Calculated properties

MoF5 adsorbed on Mo(110) precovered with 14.3 Zn per nm² (1.12 nm² cell) was studied in rev-vdW-DF2, where its nearest-neighbour Mo_ads–Zn_surf distance equals 2.53 Å, its nearest-neighbour F_ads–Zn_surf distance equals 2.05 Å and its length of the longest Mo-F bond within the adsorbed species equals 2.11 Å.